First-principles data

With r²SCAN+U, we obtain for NaCrHfO4 [Imma, No. 74] a hole effective mass along the a axis of 3.0 m₀, a b-axis hole effective mass of 18 m₀ and a mh* along c of 28 m₀. Calculations on TlBiCd2O6 [P21/c, No. 14] with r²SCAN yield a convex hull distance ΔE_hull of 21 meV/atom, an E_coh of 3.39 eV/atom, a crystal density of 9.04 g/cm^3 and a spin-orbit-corrected formation energy per atom of -0.977 eV/atom. Calculations on Rb2Ti2O5 [C2/m, No. 12] with r²SCAN shifted to the HSE06 gap yield a threshold energy for direct absorption of 1 per micrometer of 5.18 eV, a computed onset–gap separation (E_onset − E_gap) of 0.03 eV, a threshold energy for direct absorption of 10 per micrometer of 5.47 eV, an α at 589 nm (direct transitions only) of 0.00 per μm and an ideal PCE at 0.5 μm absorber thickness (direct transitions only) of 0.0 %. With r²SCAN with spin–orbit coupling, we obtain for Ag3Bi3ZrSe8 [R-3m, No. 166] a spin-orbit-induced spin splitting in the valence band of 0.00 meV, a spin-splitting parameter α of the valence band of 0.00 eV Å, a spin splitting ΔCB of 0.00 meV and a spin-splitting coefficient αCB of 0.00 eV Å. With r²SCAN, we obtain for Au5Zn6 [Immm, No. 71] a heat of formation of -0.21 eV/atom. Calculations on Zr6RhAu5 [C2/m] with r²SCAN yield a computed bandgap of 0.00 eV. Calculations on ordered CaSe0.5S0.5 [P4/mmm, No. 123] with r²SCAN yield an average Bader volume of Ca of 13.6 Å3, an average Bader volume of Se of 36.7 Å3 and an average Bader volume of S of 34.6 Å3. Calculations on Na6RhF12 [P-1, No. 2] with r²SCAN shifted to the HSE06 gap yield a refractive index at 589 nm in a direction 40° from the a axis of 0.84, a refractive index at 589 nm in a direction 47° from the b axis of 1.33 and a refractive index at 48° from [001] at a wavelength of 589 nm of 1.36. Calculations on LaPd6P4 [P-6m2, No. 187] with r²SCAN yield a ρλ along the worst axis of 26.1 ×10⁻¹⁶ Ω m². Calculations on VHP2O7 [P21] with r²SCAN+U yield a heat of formation of -2.32 eV/atom. With r²SCAN+U, we obtain for CsV2P5O16 [Pc] an electron effective mass me* along the b direction of 26 m₀ and an electron effective mass along a of 31 m₀. With r²SCAN+rVV10, we obtain for C21H21ClSn [R3, No. 146] an average Bader volume of Sn of 17.3 Å3, an average Bader volume of C of 11.7 Å3, an average Bader volume of H of 7.0 Å3 and an average Bader volume of Cl of 35.1 Å3.